Computed values

According to GLLB-SC, Ga2B2N3As in Pmm2 (P = 4 GPa) has a calculated smallest direct gap of 2.389 eV.

According to GGA-PBEsol, ordered ZnS0.5Se0.5 in P3m1 (P = 0.5 GPa) has a calculated smallest direct gap of 1.487 eV.

According to GGA-PBE, pyrochlore Nb2Pb2O7 ((001) plane strained biaxially by -2.4%) has a calculated smallest direct gap of 1.012 eV.

According to HSE06@PBE, InAlO3 in R3m (+1.6% uniaxial strain along [0001]) has a calculated smallest direct gap of 3.838 eV.

At the HSE03 level, RhSb3 in Im-3 (fixed CoSb3 cell) shows a calculated smallest direct gap of 0.377 eV.

According to HSE06@PBE, ordered Cd0.5Hg0.5S in P3m1 (-2% [0001] uniaxial strain) has a calculated smallest direct gap of 1.176 eV.

According to MS2, RbKHgO2 in I4mm has a calculated smallest direct gap of 2.439 eV.

At the GGA-PBE level, ordered Mg0.6Zn0.4O in R-3m (+3% [0001] uniaxial strain) shows a calculated smallest direct gap of 2.036 eV.